Computed values

According to r2SCAN+rVV10, a gain peak (mostly the N-H stretch of hydrogen-bonded NH bonded to three Al) in the infrared difference spectrum (after less before, reacting groups only, field normal to the surface, 20 cm-1 line width) of the step N-H* + SiMe3(NMe2) → N-SiMe3* + HNMe2 on NH<sub>2</sub>/H-terminated AlN(10-10) (one NH<sub>2</sub> on each surface Al, one H on each surface N) (0.9 nm² supercell) (remark: not checked against measurements; the product may have lower forms) has a height-matched single-line IR intensity gained per simulation cell of 24 km/mol.

At the r2SCAN+rVV10 level, a gain peak (mostly the twist of CH2 bonded to C and N) in the infrared difference spectrum (after less before, reacting groups only, field normal to the surface, 20 cm-1 line width) of the step N-H* + Hf(NEtMe)4 → N-Hf(NEtMe)3* + HNEtMe on SiO<sub>2</sub>(101) (α-cristobalite, 4.9 NH<sub>2</sub>/nm²) (1.6 nm² supercell) (remark: not checked against measurements; one of several forms of this termination; the product may have lower forms) shows a height-matched single-line IR intensity gained per simulation cell of 13 km/mol.

According to r2SCAN+rVV10, a gain peak (mostly the antisymmetric deformation of CH3 bonded to Si; the lower in wavenumber of 2 such) in the infrared difference spectrum (after less before, reacting groups only, field normal to the surface, 20 cm-1 line width) of the step O-H* + SiMe3Cl → O-SiMe3* + HCl on (-111) facet of monoclinic HfO<sub>2</sub> hydroxylated to 2.3 terminal and 2.3 bridging OH sites per nm² (1.3 nm² supercell) (remark: not checked against measurements; the product may have lower forms) has a height-matched single-line IR intensity gained per simulation cell of 3.1 km/mol.

At the r2SCAN+rVV10 level, a gain peak (mostly the Ge-H stretch of GeH bonded to three Si) in the infrared difference spectrum (after less before, reacting groups only, field normal to the surface, 20 cm-1 line width) of the step H* + H* → H2(g) (with one atom from each of two neighbouring top atoms that aren't dimerised (SiH-H and GeH-H); each site atom also has an outer H) on H-passivated Si(001)-2×1 (2.4 nm² supercell) (remark: not checked against measurements; this method's intensities are noisy on Si and Ge, and weak ones by twofold or more; the product may have lower forms) shows a height-matched single-line IR intensity gained per simulation cell of 24 km/mol.